DFT results

CdZnSiO$_4$ (space group I2$_1$2$_1$2$_1$, orthorhombic), Al atom occupying a Si lattice site, substituted fraction x = 1/4 / DFT-PBEsol / maximum spin magnetic moment on a single atom: 0.141 μ_B
AlBN$_2$ (space group R3m, rhombohedral) / PET-OMat-S (machine-learned potential) / volume: 8.3 Å^3/atom
LaY$_2$H$_6$F$_3$ (space group R$\bar{3}$m, rhombohedral) / DFT-PBEsol / density ρ: 3.560 g/cc / mean NN distance: 2.161 angstrom / cell parameter a: 6.802 angstrom / lattice parameter c: 13.26 angstrom / average distance d$_{avg}$ from La to the 8 nearest atoms: 2.326 angstrom / average distance d$_{avg}$ from Y to the 8 nearest atoms: 2.217 angstrom
HfSSe (space group C2/m, monoclinic), 2D slab, 2 layers thick / HSE06@PBE / electron affinity χ: 4.68 eV
tsumoite (bismuth monotelluride), Br atom occupying a Te lattice site (site 2 of 3), substituted fraction x = 1/18 / PBE+D3(BJ) (remark: doubtful) / substitution energy E$_{sub}$: -0.16 eV
IrPtSi$_2$(010) surface (space group Pmc2$_1$, orthorhombic), t$_{film}$ = 6.0 Å / optB88-vdW / electronic DOS in a window of about ±0.2 eV centered on the Fermi energy: 0.416 states/eV per atom
Ru$_2$FeSi (space group Fm$\bar{3}$m, cubic) / DFT (r2SCAN) / computed energy gap: 0.00 eV
ordered Ga$_{0.25}$Al$_{0.75}$P$_{0.25}$As$_{0.75}$(11$\bar{2}$0) surface (space group R3m, rhombohedral), t$_{film}$ = 10.0 Å / DFT-PBE / mean NN distance: 2.423 angstrom / slab thickness d between the centres of the outermost atoms: 8.599 angstrom / minimum nearest-neighbour distance: 2.327 angstrom
1T-chromium ditelluride (space group P$\bar{3}$m1, trigonal), 2D slab, 3 layers thick / rev-vdW-DF2 / mean NN distance: 2.684 angstrom / out-of-plane distance between the outermost atoms: 15.45 angstrom / average interlayer spacing: 6.129 angstrom
BiSb$_5$Te$_6$ (space group P3m1, trigonal) / HSE06@PBE (remark: doubtful: the step to a band edge, which was taken from another method's bands, may not hold here) / computed E$_{gap}$ (HOMO-LUMO): 0.064 eV
WCoSi$_4$ (space group P4/mmm, tetragonal), neutral native W interstitial, 24-atom host supercell / DFT-PBEsol / largest atomic shift in the host crystal: 0.409 angstrom
Fe3Co (space group Immm), (010) surface, 4.0 Å film / DFT-PBEsol / mean NN distance: 2.358 angstrom / slab thickness d between the centres of the outermost atoms: 2.053 angstrom / minimum nearest-neighbour distance: 2.325 angstrom
LiAgReI$_6$ (space group R3, rhombohedral), 2D slab, thickness 1 layer / DFT (r2SCAN) / electron affinity χ: 4.94 eV
NiAg$_3$In$_8$ (space group P422, tetragonal) / SevenNet-0 (machine-learned potential) / E$_{form}$: -0.05 eV per atom
ordered Zr$_{0.5}$Ti$_{0.5}$SSe (space group P$\bar{3}$m1, trigonal), neutral Zr vacancy, 24-atom host supercell, chemical potentials taken from the elemental phases / MACE-MPA-0 (machine-learned potential) (remark: doubtful: it includes the strain energy of another functional's geometry) / formation enthalpy: 7.99 eV
Au$_3$Bi(100) surface (space group Pmmn, orthorhombic), t$_{film}$ = 9.3 Å / PBE+D4 / work function Φ: 4.62 eV
Sn$_2$GeSeTe$_2$(010) surface (space group P2$_1$/m, monoclinic), t$_{film}$ = 6.5 Å / PW91 / computed smallest valence-to-conduction band gap at the same k-point: 0.835 eV
ordered Zr$_{0.5}$Ti$_{0.5}$Si(010) surface (space group Pmc2$_1$, orthorhombic), t$_{film}$ = 15.4 Å / DFT-PBEsol / electronic DOS in a window of about ±0.2 eV centered on the Fermi energy: 0.624 states/eV per atom
YCuTe$_2$ (space group P3m1, trigonal) / DFT (LDA) / computed smallest valence-to-conduction band gap at the same k-point: 1.272 eV
ordered MoTe$_{0.5}$S$_{1.5}$ (space group Cm, monoclinic), 2D slab, 2 layers thick / PBE+D3(BJ) / cleaving energy: 0.63 J/m^2
Si (silicon), (110) slab, H-terminated 7.7 Å slab / hybrid DFT (HSE06) / IP: 5.18 eV
B$_2$NAs(010) surface (space group C2/m, monoclinic), t$_{film}$ = 5.3 Å / DFT-PBE / E$_{surf}$: 0.68 J/m^2
chalcopyrite MgSnAs$_2$, neutral As vacancy, 32-atom host supercell / RPBE (remark: doubtful: the moment doesn't fit the electron count, so bands are partly filled on this k-mesh) / total spin magnetic moment of the cell: 0.746 μ_B / maximum spin magnetic moment on a single atom: 0.137 μ_B
ordered GaTe$_{0.5}$Se$_{0.5}$ (space group P3m1, trigonal), As atom occupying a Se lattice site (site 2 of 4), 25% As-doped / PBE+D3(BJ) (remark: doubtful) / total spin magnetic moment of the cell: 0.102 μ_B / maximum spin magnetic moment on a single atom: 0.038 μ_B